Compound; Symmetry; Case; Theory; Energy relative to the unstrained cell [meV/atom]; Mean in-plane stress, positive in tension [GPa]
Mg2Zn2S3Te; R3m; (0001) biaxial strain, ε = +0.75%; PBEsol; 0.850; 0.781
rock-salt YN; -; (001) biaxial strain, ε = +1%; r²SCAN; 3.331; 3.543